Computed values

WC run on Hf2ZrC2N(11-20) slab [P-3m1], film thickness 9.8 Å finished: density of states within about 0.2 eV of the Fermi level = 0.322 states/eV per atom
DFT (LDA) run on Y2Ni6B [Fm-3m] (remark: doubtful: the average over energy may be far from the value at the Fermi level itself, and can even change the other way) finished: density of states within about 0.2 eV of the Fermi level = 0.692 states/eV per atom
DFT-PBEsol run on Zr2Ta3Ge4 [P21/c], (010) surface, 6.9 Å film finished: density of states within about 0.2 eV of the Fermi level = 0.692 states/eV per atom
DFT-r2SCAN run on Mg2Y2Cu [Ibam] finished: density of states within about 0.2 eV of the Fermi level = 0.729 states/eV per atom